crystal & symmetry & theory & mean atomic volume [Å^3/atom] \\
\hline
Ni₄ZnCdO₈ & I4̄, #82 & DFT-PBEsol & 10.2 \\